Simulation summary

When a Cl atom (in Cl2HOSi; bonded to Si; one of 2 alike) of the adsorbed product of the step O-SiCl3* + H2O → O-SiCl2(OH)* + HCl (earlier: SiCl4 binds at O-H and loses Cl as HCl) on amorphous SiO2 with 4.1 OH groups/nm² (surface coverage 0.69 nm⁻²) is calculated with r2SCAN ΔSCF on r2SCAN+rVV10 geometries (remark: not checked against measurements; one small patch, and a learned potential made the glass; the surface is metastable, as it has a lower form; the product may have lower forms), the core-level Cl 2p3/2 binding-energy shift (relative to Cl bonded to Si in gaseous SiCl4) is -0.80 eV, the initial-state part of the Cl 2p3/2 shift (relative to Cl bonded to Si in gaseous SiCl4) is -0.40 eV and the final-state (screening) part of the Cl 2p3/2 shift (relative to Cl bonded to Si in gaseous SiCl4) is -0.40 eV.

We ran PBEsol ΔSCF on r2SCAN+rVV10 geometries on a Cl atom (in Cl3Si; bonded to Si, and to Ru of the surface; one of 2 alike) of reacted SiCl4 (split into Cl3Si (on Ru) and Cl (on Ru)) on bare Ru(0001) (coverage 0.99 per nm²) (remark: not checked against measurements; other products may be lower) and found that its core-level Cl 2p3/2 binding-energy shift (relative to Cl bonded to Si in gaseous SiCl4, after adding the adsorbate-free surface's work function) is -2.37 eV.

When a Cl atom (in BCl2; bonded to B; Cl-B 1.84 Å) of reacted BCl3 (split into BCl2 (on O) and Cl (on Al)) on amorphous Al2O3 with 7.2 F per nm² (coverage 0.90 per nm²) is calculated with PBEsol ΔSCF on r2SCAN+rVV10 geometries (remark: not checked against measurements; one small patch, and a learned potential made the glass; the surface is metastable, as it has a lower form; other products may be lower), the core-level Cl 2p3/2 binding-energy shift (relative to Cl bonded to B in gaseous BCl3) is -0.91 eV.

When a Cl atom (bonded to Al, and to Ir of the surface) of intact adsorbed AlMe2Cl on O-covered Ir(111) (0.25 ML, fcc sites, 2×2) (surface coverage 0.98 nm⁻²) is calculated with r2SCAN ΔSCF on r2SCAN+rVV10 geometries (remark: not checked against measurements; at best metastable, as a reacted form is lower), the core-level Cl 2p3/2 binding-energy shift (relative to Cl bonded to Al in gaseous AlMe2Cl, after adding the adsorbate-free surface's work function) is -1.47 eV, the initial-state part of the Cl 2p3/2 shift (relative to Cl bonded to Al in gaseous AlMe2Cl, after adding the adsorbate-free surface's work function) is 1.44 eV and the final-state (screening) part of the Cl 2p3/2 shift (relative to Cl bonded to Al in gaseous AlMe2Cl, after adding the adsorbate-free surface's work function) is -2.91 eV.